compound	method	remark	result
InGaAs$_2$(001) [zincblende (100)] deposited on GaAs(100), coincidence cell 2	r2SCAN+rVV10 with dielectric-dependent hybrid r2SCAN band edges	not checked against measurements	hole barrier from InGaAs$_2$ into GaAs 0.11 eV; electron barrier from GaAs into InGaAs$_2$ -0.65 eV
P63/mmc InGaO3(11-20) on I-4 ZnIn2Se4(100)	r2SCAN+rVV10 with HSE06 band edges	-	hole barrier from InGaO$_3$ into ZnIn$_2$Se$_4$ -0.23 eV; electron barrier from ZnIn$_2$Se$_4$ into InGaO$_3$ 1.26 eV
BaZnF$_4$(010) deposited on AgAlSe$_2$(101)	r2SCAN+rVV10 with HSE06 band edges	-	hole barrier from BaZnF$_4$ into AgAlSe$_2$ -4.81 eV; electron barrier from AgAlSe$_2$ into BaZnF$_4$ 0.04 eV
Y$_3$TaO$_7$(110) deposited on CaMg$_2$As$_2$(0001)	r2SCAN+rVV10 with HSE06 band edges	-	hole barrier from Y$_3$TaO$_7$ into CaMg$_2$As$_2$ -3.45 eV; electron barrier from CaMg$_2$As$_2$ into Y$_3$TaO$_7$ -0.23 eV
Fd-3m Ge(110) on P-4m2 Ga2AsP(100) [zincblende (110)]	HSE06 hybrid DFT	not checked against measurements	hole barrier from Ge into Ga$_2$AsP 0.79 eV; electron barrier from Ga$_2$AsP into Ge -0.27 eV
cubic HfO$_2$(110) deposited on SiB$_3$(010)	r2SCAN+rVV10 with HSE06 band edges	-	hole barrier from HfO$_2$ into SiB$_3$ -2.93 eV; electron barrier from SiB$_3$ into HfO$_2$ 0.32 eV
CdTe(100) deposited on YCuS$_2$(100)	r2SCAN+rVV10 with HSE06 band edges	-	hole barrier from CdTe into YCuS$_2$ 0.64 eV; electron barrier from YCuS$_2$ into CdTe -0.72 eV
F-43m BeTe(110) on C2/m Al2O3(100)	r2SCAN+rVV10 with HSE06 band edges	-	hole barrier from BeTe into Al$_2$O$_3$ 2.27 eV; electron barrier from Al$_2$O$_3$ into BeTe -1.98 eV
SiGe(110) deposited on AlAs(110)	r2SCAN+rVV10 with HSE06 band edges	not checked against measurements	hole barrier from SiGe into AlAs 0.95 eV; electron barrier from AlAs into SiGe -0.02 eV
Ba$_2$ZnN$_2$(001) deposited on As$_2$Se$_3$(010)	r2SCAN+rVV10 with HSE06 band edges	-	hole barrier from Ba$_2$ZnN$_2$ into As$_2$Se$_3$ 1.07 eV; electron barrier from As$_2$Se$_3$ into Ba$_2$ZnN$_2$ 0.29 eV
P-3m1 PtS2(0001) on R-3m KPrTe2(0001)	r2SCAN+rVV10 with HSE06 band edges	4f levels left out	hole barrier from PtS$_2$ into KPrTe$_2$ -1.11 eV; electron barrier from KPrTe$_2$ into PtS$_2$ -1.51 eV
Cmc21 Si2N2O(100) on P63/mmc InGaO3(0001)	r2SCAN+rVV10 with HSE06 band edges	-	hole barrier from Si$_2$N$_2$O into InGaO$_3$ 1.42 eV; electron barrier from InGaO$_3$ into Si$_2$N$_2$O 4.77 eV
P21/c TaON(100) on R-3 ZnPtF6(01-12)	r2SCAN+rVV10 with HSE06 band edges	-	hole barrier from TaON into ZnPtF$_6$ 1.25 eV; electron barrier from ZnPtF$_6$ into TaON 0.06 eV
4H SiC(11-20) on Fdd2 PdF4(100)	r2SCAN+rVV10 with HSE06 band edges	-	hole barrier from SiC into PdF$_4$ 0.61 eV; electron barrier from PdF$_4$ into SiC 0.80 eV
Ba$_3$P$_2$O$_8$(0001) deposited on hexagonal MoS$_2$(0001)	r2SCAN+rVV10 with HSE06 band edges	-	hole barrier from Ba$_3$P$_2$O$_8$ into MoS$_2$ 0.11 eV; electron barrier from MoS$_2$ into Ba$_3$P$_2$O$_8$ 5.72 eV
F-43m AlSb(110) on I-42d AgInSe2(110), fit 2	r2SCAN+rVV10 with HSE06 band edges	not checked against measurements	hole barrier from AlSb into AgInSe$_2$ 0.81 eV; electron barrier from AgInSe$_2$ into AlSb 1.49 eV